First-principles data

(1 0 0) UCoP₂ surface (P4/nmm), 5.5 Å film by r2SCAN meta-GGA (remark: doubtful: the cell isn't fully relaxed) -> DOS near E_F (about ±0.2 eV) 0.885 states/eV per atom, spin polarization near the Fermi level 36.20 %, maximum site-projected spin moment 2.403 μ_B
(0 1 0) Hf₂S₃ surface (C2/m), 21.2 Å film by r2SCAN meta-GGA -> DOS near E_F (about ±0.2 eV) 0.327 states/eV per atom
(1 1 0) HfZrAg surface (P4/mmm), 6.8 Å film by MS0 -> DOS near E_F (about ±0.2 eV) 1.426 states/eV per atom
(1 0 0) NbZnGa surface (P4/nmm), 7.3 Å film by r2SCAN+SOC -> DOS near E_F (about ±0.2 eV) 0.559 states/eV per atom
V4AgGaC2 (P-6m2) by HSE06 hybrid DFT -> DOS near E_F (about ±0.2 eV) 0.390 states/eV per atom
CaScTiPt₂ (I4̄m2) by r2SCAN+SOC -> DOS near E_F (about ±0.2 eV) 0.808 states/eV per atom
(1 0 0) Nb₂S surface (C2/m), 13.6 Å film by DFT (PBEsol) -> DOS near E_F (about ±0.2 eV) 0.580 states/eV per atom
Zr3Ti3GeSi2 (P-62m), (10-10) surface, 6.1 Å film by HSE06 hybrid DFT -> DOS near E_F (about ±0.2 eV) 0.944 states/eV per atom
TiPt4, (001) film, about 14 Å thick (on the ordered crystal's own axes), with Au for the outermost Pt by r2SCAN meta-GGA -> DOS near E_F (about ±0.2 eV) 0.761 states/eV per atom
(1 1 0) IrNi₃CuAl₅ surface (P4mm), 6.2 Å film by DFT (PBEsol) -> DOS near E_F (about ±0.2 eV) 0.464 states/eV per atom
Ca₂Zn₂SiGe (P6̄m2) by HSE06 hybrid DFT -> DOS near E_F (about ±0.2 eV) 0.131 states/eV per atom
RhNiP (P4/nmm) by HSE06 hybrid DFT -> DOS near E_F (about ±0.2 eV) 0.088 states/eV per atom